{"formula": "Ba2PbNb2O8", "sg": "R-3m, rhombohedral", "xc": "DFT-LDA", "remark": "doubtful: it includes the strain energy of another functional's geometry", "mixing energy relative to Ba3Nb2O8 and Pb3Nb2O8 in the R-3m structure [meV per atom]": 23.17}